| Compound | System | Method | Remark | Number of contacts per unit area between film Ga and electrode N atoms [per nm²] | Length of the shortest contact between gallium in the film and nitrogen in the electrode [Å] | Average Ga–N contact length (Ga in the film, N in the electrode) [Å] | Number of contacts per unit area between film Ga and electrode Hf atoms [per nm²] | Length of the shortest contact between gallium in the film and hafnium in the electrode [Å] | Average Ga–Hf contact length (Ga in the film, Hf in the electrode) [Å] |
|---|---|---|---|---|---|---|---|---|---|
| a shorted capacitor of wurtzite GaN (0001) between N-ended HfN(111) electrodes | 8 cation planes thick, rock-salt HfN strained to fit the film, abrupt single-domain model, at the interface that the polarization points toward | r²SCAN+rVV10 | not checked against measurements; an electrode reconstructed | 11.4 | 1.93 | 1.93 | 34.2 | 3.49 | 3.50 |